Calculated properties

ferroelectric orthorhombic HfO₂, Va_{O}-C_{O} complex, charge +1, spin 1/2, on the O site with 4 Hf at a mean 2.18 Å and the O site with 4 Hf at a mean 2.18 Å, about C1 symmetry, nucleus: Hf with 6 O at 1.99 to 2.84 Å and 1 C at 2.15 Å, 2.15 Å from the atom with the most spin; HSE06 hybrid DFT (remark: this charge is never the stable one; the electron may be partly the host's own; the isotropic part lacks core polarization); ¹⁷⁷Hf isotropic hyperfine parameter a_iso -14.5 MHz; axial part (A∥ − A_iso)/2 of the ¹⁷⁷Hf hyperfine tensor -0.72 MHz
reactant-side complex (gas-phase protolysis, YCl₃ + CH₃OH → Y(CH₃O)Cl₂ + HCl), singlet state; ωB97M-V//ωB97X-D3(BJ) (remark: not checked against measurements); enthalpy minus the summed enthalpies of the isolated reactants, all at 298 K -130.3 kJ/mol
NH3 adsorbed on Ru(0001) precovered with 5.9 C2H5 per nm², 1.02 nm² cell; rev-vdW-DF2 (remark: this method missed its lab check on clean surfaces); E_ads (negative if bound) -0.50 eV; adsorption energy difference from the bare surface (positive if weaker) 0.69 eV
a Si vacancy near the interface of Al2O3 on Si(001), 1.8 Å into the Si from interface 2, the lower (001) face of Si against Al2O3, at a site bonded to 4 Si, Fermi level at the VBM of Si, against Si; HISS (remark: one site in one model; includes a wider rearrangement of the stack; not checked against measurements); E_form(q = +1) 2.51 eV